Computed values

InAlSb2 (Pmn21) / DFT (PBE) / mean atomic volume 33.3 Å3/atom
TiTaAl2 (P3m1), +1.2% (0001) biaxial strain / SevenNet-l3i5 (machine-learned potential) / mean atomic volume 17.3 Å3/atom